{"compound": "Pd3 supported on 4H-SiC(0001) with one H bonded to every surface Si atom", "system": "putative global minimum, including any reaction with the surface", "method": "r2SCAN+rVV10", "remark": "this method missed its lab check; it reacts with the surface, and a lower structure may well be missing; this method wrongly makes the bulk metal magnetic", "energy per atom relative to the bulk metal [eV]": 1.07}
{"compound": "adsorbed Ni cluster of size n = 2 on Si(111) whose top Si atoms each carry one H", "system": "putative global minimum, including any reaction with the surface", "method": "PBEsol", "remark": "the same calculation in r2SCAN+rVV10 missed its lab check; an atom lies within the surface; the lowest form lies wholly beneath the top layer; it reacts with the surface, and a lower structure may well be missing", "energy per atom relative to the bulk metal [eV]": 0.47}
{"compound": "4-atom Mg cluster on clean beta-phase Si3N4(0001)", "system": "best structure from the search, no reaction with the substrate", "method": "r2SCAN+rVV10", "remark": "this method missed its lab check; the surface is metastable, as it has a lower form", "energy per atom relative to the bulk metal [eV]": -1.63, "binding energy per atom against free atoms (positive if bound) [eV]": 3.45, "energy to split into adsorbed clusters of 2 and 2 atoms [eV]": -0.23}
{"compound": "6-atom Ni nanocluster on the clean (10-10) face of wurtzite-type ZnO", "system": "best structure from the search, no reaction with the substrate", "method": "r2SCAN+rVV10", "remark": "this method missed its lab check", "energy per atom relative to the bulk metal [eV]": 1.40, "binding energy per atom against free atoms (positive if bound) [eV]": 3.44, "energy to split into adsorbed clusters of 4 and 2 atoms [eV]": 1.44}
{"compound": "Pd_3/SiO2(101) (α-cristobalite, 2.4 OSiMe3 nm⁻², 2.4 OH nm⁻²)", "system": "best structure from the search, no reaction with the substrate", "method": "r2SCAN+rVV10", "remark": "this method missed its lab check; may include a change of the surface itself; an atom lies within the surface; rests on an intact structure that is metastable against reacting with the surface; this method wrongly makes the bulk metal magnetic; the flat form isn't level", "energy per atom relative to the bulk metal [eV]": 2.26}
{"compound": "a 6-atom Re cluster on monolayer MoSe2", "system": "lowest form found, unreacted with the surface", "method": "r2SCAN+rVV10", "remark": "this method missed its lab check", "energy per atom relative to the bulk metal [eV]": 3.29, "binding energy per atom against free atoms (positive if bound) [eV]": 4.67}
{"compound": "Co_4 on a bare (110)-oriented rutile TiO2 substrate", "system": "best structure from the search, no reaction with the substrate", "method": "r2SCAN+rVV10", "remark": "this method missed its lab check; depends on the slab's thickness; the reference is hcp Co, though this method puts fcc lower", "energy per atom relative to the bulk metal [eV]": 1.65}
{"compound": "Cu_6 on clean Ge(100)-p(2×2) with buckled dimers", "system": "best structure from the search, no reaction with the substrate", "method": "PBEsol", "remark": "the same calculation in r2SCAN+rVV10 missed its lab check; an atom lies within the surface; rests on an intact structure that is metastable against reacting with the surface", "energy per atom relative to the bulk metal [eV]": 0.65, "binding energy per atom against free atoms (positive if bound) [eV]": 3.43}
{"compound": "Co_n (n = 3) on O-precovered Mo(110) (½ ML O in threefold hollows, 2×1 periodicity)", "system": "putative global minimum, including any reaction with the surface", "method": "r2SCAN+rVV10", "remark": "this method missed its lab check; it reacts with the surface, and a lower structure may well be missing; the reference is hcp Co, though this method puts fcc lower", "energy per atom relative to the bulk metal [eV]": 1.19}
{"compound": "a 4-atom Al cluster on TiN(111), with a full layer of F in the places of the next N", "system": "lowest form found, unreacted with the surface", "method": "RPBE", "remark": "the same calculation in r2SCAN+rVV10 missed its lab check; rests on an intact structure that is metastable against reacting with the surface; an idealized termination", "energy per atom relative to the bulk metal [eV]": 1.67, "binding energy per atom against free atoms (positive if bound) [eV]": 1.49, "energy to split into adsorbed clusters of 2 and 2 atoms [eV]": 2.18}
{"compound": "a 2-atom Pt cluster on bare InP(110)", "system": "lowest form found, including any reaction with the surface", "method": "rev-vdW-DF2", "remark": "the same calculation in r2SCAN+rVV10 missed its lab check; may include a change of the surface itself; an atom lies within the surface; it reacts with the surface, and a lower structure may well be missing", "energy per atom relative to the bulk metal [eV]": 0.16}